Computed values

[PBE0@PBE] indium sulfide (InS) (space group P6₃/mmc, #194), 2D sheet, number of layers: 4: calculated smallest direct gap = 2.425 eV [observed: bulk InS (β, orthorhombic): smallest direct gap = 2.58 eV]